Simulation summary

VMoO5F [Pc] by r2SCAN+U → bulk modulus 36 GPa
CaB2C2 [I4/mcm] by DFT (r2SCAN) → bulk modulus 142 GPa